First-principles data

- double perovskite MoErSr2O6: r2SCAN+U rms displacement along one axis at 0 K (Sr) 0.042 Å, rms displacement along one axis at 0 K (Er) 0.029 Å, rms displacement along one axis at 0 K (Mo) 0.030 Å, rms displacement along one axis at 0 K (O) 0.060 Å
- IrMgF6 [R-3]: r²SCAN rms displacement along one axis at 0 K (Mg) 0.052 Å, rms displacement along one axis at 0 K (Ir) 0.029 Å, rms displacement along one axis at 0 K (F) 0.063 Å
- WTi [Amm2]: r²SCAN rms displacement along one axis at 0 K (Ti) 0.042 Å, rms displacement along one axis at 0 K (W) 0.028 Å
- GaBaPO [P3m1]: r²SCAN rms displacement along one axis at 0 K (Ba) 0.042 Å, rms displacement along one axis at 0 K (Ga) 0.043 Å, rms displacement along one axis at 0 K (P) 0.051 Å, rms displacement along one axis at 0 K (O) 0.062 Å
- RuPrSi2 [P21/m]: r²SCAN rms displacement along one axis at 0 K (Pr) 0.033 Å, rms displacement along one axis at 0 K (Ru) 0.032 Å, rms displacement along one axis at 0 K (Si) 0.048 Å
- Fe4CaO6 [Cmcm]: r2SCAN+U rms displacement along one axis at 0 K (Ca) 0.047 Å, rms displacement along one axis at 0 K (Fe) 0.041 Å, rms displacement along one axis at 0 K (O) 0.056 Å
- CaNaAsO4 [Pnma]: r²SCAN rms displacement along one axis at 0 K (Na) 0.066 Å, rms displacement along one axis at 0 K (Ca) 0.047 Å, rms displacement along one axis at 0 K (As) 0.037 Å, rms displacement along one axis at 0 K (O) 0.060 Å
- Ca2(C2O4)Cl2·2H2O [C2/m]: r²SCAN rms displacement along one axis at 0 K (Ca) 0.050 Å, rms displacement along one axis at 0 K (H) 0.143 Å, rms displacement along one axis at 0 K (C) 0.054 Å, rms displacement along one axis at 0 K (O) 0.064 Å, rms displacement along one axis at 0 K (Cl) 0.059 Å